DFT results

## UGa3 (space group Pm-3m)
DFT (r2SCAN) results
Ga 4p orbital occupancy per atom: 1.7
normalized first moment of the occupied Ga 4p projected density of states about E_F: -2.88 eV

## PdAu2Te6 (palladium gold telluride) (space group P-31m, No. 162)
r²SCAN+rVV10 results
Pd 4d orbital occupancy per atom: 9.1
normalized first moment of the occupied Pd 4d projected density of states about E_F: -3.77 eV
Au 5d orbital occupancy per atom: 9.5
normalized first moment of the occupied Au 5d projected density of states about E_F: -4.98 eV
Te 5s orbital occupancy per atom: 1.9
normalized first moment of the occupied Te 5s projected density of states about E_F: -11.66 eV

## CuC6H8O4·2H2O (space group P-1, No. 2)
r²SCAN+rVV10 results
Cu 3d orbital occupancy per atom: 9.2
Cu 3d-band center vs. VBM (occupied states): -1.97 eV
H 1s orbital occupancy per atom: 0.6
H 1s-band center vs. VBM (occupied states): -5.45 eV
C 2p orbital occupancy per atom: 2.7
C 2p-band center vs. VBM (occupied states): -4.80 eV

## perovskite LuGaO3
DFT (r2SCAN) results
Lu 5d orbital occupancy per atom: 1.2
Lu 5d-band center vs. VBM (occupied states): -2.48 eV
Lu 4f orbital occupancy per atom: 14
Lu 4f-band center vs. VBM (occupied states): -1.50 eV
Ga 4s orbital occupancy per atom: 0.5
Ga 4s-band center vs. VBM (occupied states): -5.50 eV

## LaPoBr (space group Pnma, No. 62)
r²SCAN+rVV10 results
La 5d orbital occupancy per atom: 1.8
La 4f orbital occupancy per atom: 0.2
La 4f-band center vs. VBM (occupied states): -1.72 eV
Po 6p orbital occupancy per atom: 4.5
Po 6p-band center vs. VBM (occupied states): -1.64 eV
Br 4p orbital occupancy per atom: 5.3

## CrFe14Si (chromium iron silicide) (space group Cmmm, No. 65)
DFT (r2SCAN) results
Cr 3d orbital occupancy per atom: 5.0
normalized first moment of the occupied Cr 3d projected density of states about E_F: -3.20 eV
Fe 3d orbital occupancy per atom: 6.8
normalized first moment of the occupied Fe 3d projected density of states about E_F: -2.54 eV
Si 3p orbital occupancy per atom: 3.3
normalized first moment of the occupied Si 3p projected density of states about E_F: -4.63 eV

## Ca3MgSn intermetallic (space group Cmcm, No. 63)
DFT (r2SCAN) results
Sn 5s orbital occupancy per atom: 1.7
normalized first moment of the occupied Sn 5s projected density of states about E_F: -7.39 eV
Sn 5p orbital occupancy per atom: 4.5
normalized first moment of the occupied Sn 5p projected density of states about E_F: -1.94 eV

## ordered SrAu3In0.5Ga0.5 (space group C2/m, No. 12)
DFT (r2SCAN) results
Ga 4s orbital occupancy per atom: 1.4
normalized first moment of the occupied Ga 4s projected density of states about E_F: -6.79 eV
Ga 4p orbital occupancy per atom: 2.7
normalized first moment of the occupied Ga 4p projected density of states about E_F: -3.34 eV

## La2Sc3Rh2 intermetallic (space group C2/m, No. 12)
DFT (r2SCAN) results
Rh 4d orbital occupancy per atom: 8.4
normalized first moment of the occupied Rh 4d projected density of states about E_F: -2.82 eV

## Y2Co2In2C (yttrium cobalt indium carbide) (space group C2/m, No. 12)
DFT (r2SCAN) results
Y 4d orbital occupancy per atom: 2.0
normalized first moment of the occupied Y 4d projected density of states about E_F: -2.46 eV
Co 3d orbital occupancy per atom: 7.8
normalized first moment of the occupied Co 3d projected density of states about E_F: -2.24 eV
In 5s orbital occupancy per atom: 1.2
normalized first moment of the occupied In 5s projected density of states about E_F: -6.05 eV

## K3YBi2S6 (potassium yttrium bismuth sulfide) (space group C2/m, No. 12)
r²SCAN+rVV10 results
K 3p orbital occupancy per atom: 6.0
K 3p-band center vs. VBM (occupied states): -13.00 eV
Y 4d orbital occupancy per atom: 1.7
Bi 6s orbital occupancy per atom: 2.0
Bi 6s-band center vs. VBM (occupied states): -9.45 eV
Bi 6p orbital occupancy per atom: 2.1

## Mg3Ni7B2 (magnesium nickel boride) (space group R-3m, No. 166)
DFT (r2SCAN) results
Ni 3d orbital occupancy per atom: 8.9
normalized first moment of the occupied Ni 3d projected density of states about E_F: -1.99 eV
B 2p orbital occupancy per atom: 2.8
normalized first moment of the occupied B 2p projected density of states about E_F: -4.60 eV

## PuPdPt2 intermetallic (space group P4/mmm, No. 123)
DFT (r2SCAN) results
Pu 6d orbital occupancy per atom: 2.7
normalized first moment of the occupied Pu 6d projected density of states about E_F: -3.78 eV
Pu 5f orbital occupancy per atom: 5.1
normalized first moment of the occupied Pu 5f projected density of states about E_F: -1.75 eV
Pd 4d orbital occupancy per atom: 9.2
normalized first moment of the occupied Pd 4d projected density of states about E_F: -3.16 eV

## ordered Hf0.5Zr0.5Cu2Al (space group P-6m2, No. 187)
DFT (r2SCAN) results
Al 3p orbital occupancy per atom: 2.7
normalized first moment of the occupied Al 3p projected density of states about E_F: -3.09 eV

## Zr5CuSb3 (space group P63/mcm)
DFT (r2SCAN) results
Sb 5p orbital occupancy per atom: 3.6
normalized first moment of the occupied Sb 5p projected density of states about E_F: -3.72 eV

## La3Cu8Zn intermetallic (space group P3m1, No. 156)
DFT (r2SCAN) results
La 5d orbital occupancy per atom: 2.8
normalized first moment of the occupied La 5d projected density of states about E_F: -2.43 eV
La 4f orbital occupancy per atom: 0.2
normalized first moment of the occupied La 4f projected density of states about E_F: -1.92 eV
Cu 3d orbital occupancy per atom: 9.7
normalized first moment of the occupied Cu 3d projected density of states about E_F: -3.11 eV